First-principles data

| Formula | Space group | System | Functional | Remark | Result | measured |
|---|---|---|---|---|---|---|
| Ba3Mn2O9Pt | R-3m | (01-12) surface plane, top layer a half layer of O, then Ba, from the bulk band edges | HSE06 | - | electron affinity χ 2.39 eV | - |
| AuRuF6 | R-3 | (11-20) surface, ending in F over F, F and AuRu, from the bulk band edges | r2SCAN | - | electron affinity χ 7.61 eV | - |
| Bi2MgO6 | P42/mnm | interstitial O | r2SCAN with HSE06 band edges | - | unpaired-spin count for q = +2 0.00; unpaired-spin count for q = +1 1; unpaired-spin count for q = 0 0.00 | - |
| AsBO3Sr3 | P63/mmc | (0001) surface plane, top layer a half layer of As, then Sr | r2SCAN | - | displacement of surface arsenic atoms away from the middle of the slab -0.24 Å | - |
| BrHORb2 | P21/m | bromine-site vacancy | r2SCAN+rVV10 with HSE06 band edges | - | E_ZPL (hole capture, initial charge 0) 3.75 eV; lattice reorganization energy λ (h⁺ capture, initial q = 0) 0.62 eV; mean energy of the phonons coupled to hole capture by a centre of charge 0 37 meV; Huang–Rhys factor (lower bound) for hole capture in the 0 charge state 16.5; classical hole capture barrier from the configuration coordinate diagram (initial charge 0) 3.98 eV; luminescence band maximum for radiative capture of a hole by the defect with charge 0 3.13 eV | - |
| antiperovskite Ca3BiN | Pm-3m | O on Bi's site, in the growth that favours it most | r2SCAN with HSE06 band edges | - | formation energy in the +1 charge state with the Fermi level at the valence band maximum 2.01 eV; formation energy in the 0 charge state with the Fermi level at the valence band maximum 2.58 eV; formation energy in the -1 charge state with the Fermi level at the valence band maximum 3.71 eV | - |
| TiAu2 | I4/mmm | (101) surface, ending in half a plane of Ti over Au | r2SCAN | - | directionally averaged tensile surface stress 0.2 N/m | - |
| Ag3S2SbSe2 | C2 | nitrogen-for-selenium substitution, in the growth that favours it most | r2SCAN+rVV10 with HSE06 band edges | - | formation energy in the +1 charge state with the Fermi level at the valence band maximum 4.39 eV; formation energy in the 0 charge state with the Fermi level at the valence band maximum 3.75 eV; formation energy in the -1 charge state with the Fermi level at the valence band maximum 4.32 eV | - |
| B2BaO7Sb2 | R32 | oxygen-site vacancy, site 3b at 0 0 0.5, in the growth that favours it most | r2SCAN with HSE06 band edges | further charges may be stable | formation energy in the +2 charge state with the Fermi level at the valence band maximum -3.36 eV; formation energy in the +1 charge state with the Fermi level at the valence band maximum -0.40 eV; formation energy in the 0 charge state with the Fermi level at the valence band maximum 2.71 eV | - |
| Cu2ZnGeTeS3 | Cm | (20-1) surface, ending in Cu2TeS over Ge | r2SCAN | - | electron work function 5.45 eV | - |
| Ag3Ga2InSe6 | I-4 | (110) surface plane, top layer 3 Se, then Ag3In2Ga and, on the other side, top layer Se, then Ag3Ga3Se4 | r2SCAN+rVV10 | - | avg. surface energy γs 0.47 J/m2; average of the principal surface stresses (mean of both faces, tension positive) 0.7 N/m | - |
| CrN2Sc | R-3m | (10-14) surface plane, top layer CrN2Sc, then CrN2Sc, from the bulk band edges | HSE06 | - | valence band maximum below the vacuum level 4.50 eV | - |
| AlCo2SbTa2 | I-42d | (001) surface plane, top layer a half layer of Co, then Ta2AlSb | r2SCAN | - | displacement of surface cobalt atoms away from the middle of the slab 0.02 Å | - |
| bixbyite In2O3 | Ia-3 | C on O's site next to Zr on In's site | HSE06 | C_O–Zr_In(+7) may not be converged; shallow levels aren't counted | max. stable charge state 7 e | - |
| SmZn2Al2 | I4/mmm | (001) surface, ending in Sm over Zn and, on the other side, ending in Zn over 2 Al | r2SCAN | - | avg. surface energy γs 1.56 J/m2; average of the principal surface stresses (mean of both faces, tension positive) 0.2 N/m | - |
| GaAlSb2 | R3m | (11-20) surface, ending in GaAlSb2 over GaAlSb2 | r2SCAN+rVV10 | - | surface formation energy 0.73 J/m2 | - |
| Ir2NaP2 | I4/mmm | neutral sodium-site vacancy, Na-rich | r2SCAN | - | E_f (unrelaxed) 1.24 eV; net moment change 0.0 μ_B | - |
| Ag2HgS4Si | I-42m | (001) surface plane, top layer a half layer of Ag, then 2 S | r2SCAN | - | directionally averaged tensile surface stress -0.1 N/m | - |
| C3H6N7NaO2 | C2/c | (11-2) surface plane, top layer H (out of CH2NO2), then N (out of HN2), N, C (out of CN2), CN, 2 N (out of CN2), HN (out of HN2), CNO (out of CH2NO2), Na2H5 (out of Na2H6), CH2NO2, HN2, N, CN2, CN, CN, CN2, N, HN2, CH2NO2 and Na2H6, from the bulk band edges | r2SCAN+rVV10 | - | valence band maximum below the vacuum level 7.16 eV | - |
| CrLiP2S6 | C2/c | - | r2SCAN+rVV10 | - | overall nucleus-to-nucleus thickness of the 2D sheet 2.95 Å; relaxation strain of the exfoliated layer 0.0 %; centre-to-centre layer separation in the crystal 5.83 Å; closest interlayer contact distance 3.60 Å | - |
| Co2F2O3Te | Pnma | (011) surface plane, top layer O, then Te, from the bulk band edges | r2SCAN+U | - | electron affinity χ 2.59 eV | - |
| Pd3PtS4 | P42/m | (101) surface plane, top layer Pd, then 2 S | r2SCAN | - | theoretical Eg(surface) 0.18 eV | - |
| 2H-MoS2 | P63/mmc | S on Mo's site | DD-RSH-CAM | The perfect crystal gains by a distortion that a defect or a carrier set off in another calculation, so it is probably unstable at 0 K, and these numbers are for the undistorted form | E_ZPL (hole capture, initial charge -1) 0.79 eV; lattice reorganization energy λ (h⁺ capture, initial q = -1) 0.04 eV; luminescence band maximum for radiative capture of a hole by the defect with charge -1 0.75 eV; full width at half maximum of the emission band at 300 K for hole capture at charge -1 0.11 eV | - |
| CCaN2 | R-3m | calcium-site vacancy | r2SCAN with HSE06 band edges | - | 0–0 transition energy for electron capture starting from charge state -1 3.36 eV; reorganization energy for electron capture by the q = -1 defect 0.78 eV; average phonon energy for electron capture in charge state -1 68 meV; lower bound on the electron–phonon coupling strength (Huang–Rhys S) for electron capture at defect charge -1 11.5; classical energy barrier to non-radiative electron capture by the defect in charge state -1 2.15 eV; PL band maximum ħω_max for radiative capture of a CBM electron in charge state -1 2.58 eV | - |
| lautite (AsCuS) | - | dilute limit of Si doping | r2SCAN | it replaces As; with a chemical potential of -0.06 eV for the replaced atom | enthalpy of solution from the pure element -0.34 eV | - |
| GaSb0.111P0.889 | F-43m | random alloy | HSE06 | - | theoretical VBM–CBM gap 2.00 eV | - |
| N4Si3 | - | Li_i diffusion, β-phase, charge state +1 | HSE06 | this method missed its lab check | E_mig for diffusion along [0 0 1] 0.03 eV | - |
| PtSbY | F-43m | oxygen-for-antimony substitution | r2SCAN with HSE06 band edges | - | 0–0 transition energy for electron capture starting from charge state 0 0.56 eV; reorganization energy for electron capture by the q = 0 defect 0.11 eV; PL band maximum ħω_max for radiative capture of a CBM electron in charge state 0 0.45 eV; emission linewidth at 300 K for electron capture by the 0 charge state 0.18 eV | - |
| IrTe4V | Pmn21 | - | r2SCAN+rVV10 | - | exfoliation energy 25.8 meV Å⁻²; exfoliation energy E_exf 103 meV/atom; density of states D(EF) of the free-standing layer 0.32 per eV per atom; monolayer WF 4.92 eV; overall nucleus-to-nucleus thickness of the 2D sheet 3.71 Å | - |
| monoclinic HfO2 | - | complex formed by an indium-for-hafnium substitution and a lanthanum-for-hafnium substitution | HSE06 | the host may rearrange around In_Hf–La_Hf(+2) | net spin magnetic moment ms at defect charge +2 2 μ_B | - |
| 4H-CSi | - | complex formed by a vanadium-for-silicon substitution and a silicon-site vacancy | HSE06 | V_Si–v_Si(-4) may not be converged; V_Si–v_Si can rearrange into a lower defect; v_Si(-4) may not be converged; v_Si can rearrange into a lower defect | binding energy of the complex (positive if bound) for Fermi energy at the conduction band edge -0.21 eV | - |
| orthorhombic BiFeO3 | - | - | r2SCAN+U | - | ΔE_hull 23 meV/atom; density 8.64 g cm⁻³; formation energy E_f calculated with spin–orbit coupling (SOC) -1.415 eV atom⁻¹ | BiFeO3 (R3c): density = 8.4 g/cm³ |